the reaction NO* → N* + O* on Mo(111) | harmonic transition-state theory on rev-vdW-DF2 (remark: this method missed its lab check on barriers) | log10(k_1/s⁻¹), forward step, T = 200 °C: 12.0 | log10(k_1/s⁻¹), forward step, T = 300 °C: 12.2 | log10(k_1/s⁻¹), forward step, T = 400 °C: 12.3 | log10 of the reverse reaction rate per site in s⁻¹ at unit coverages and 300 °C: -11.8
bare C54-TiSi2(001), reaction Ru(EtCp)(NC4H4) → C11H12NRu* + H* (by C-H scission; Ru(EtCp)(NC4H4) = (ethylcyclopentadienyl)(pyrrolyl)ruthenium), 1.57 nm² cell, gas at 10 Pa | transition-state theory on r2SCAN+rVV10 (remark: this method missed its lab check on sticking probabilities; other bonds change too; the slab has a lower form) | base-10 logarithm of the reverse rate coefficient in s⁻¹ at 250 °C: 9.5
In-Ga-Zn oxide (amorphous, 2:1:2 metal atomic ratio), O atom (bonded to 2 In and 1 Ga; 3.36 Å from the defect) at an O vacancy (charge 0; the missing O was bonded to 1 In, 1 Ga and 1 Zn; nearest metals Ga at 1.6 Å, Zn at 1.6 Å, In at 2.0 Å, In at 3.5 Å and Ga at 3.6 Å) | DFT (r2SCAN) (remark: not checked against measurements; a learned potential made the glass; with the core hole its sign may differ) | initial-state O 1s binding energy relative to the average for oxygen in the defect-free film: -0.41 eV | ΔE_B(O 1s, initial state) with respect to the same site in the defect-free cell: 0.05 eV
aqueous-phase process H3PO4 + SiF(OH)2(NHSiH3) → SiH3(NH2) + SiF(OH)2(OP(O)(OH)2), undissociated species, c = 1 mol/L, pure H2O as implicit solvent only | ωB97M-V/SMD//B3LYP-D4 (remark: checked against only a few measurements) | ΔG_rxn at 25 °C: -22.2 kJ mol⁻¹ | electronic reaction energy: -23.2 kJ mol⁻¹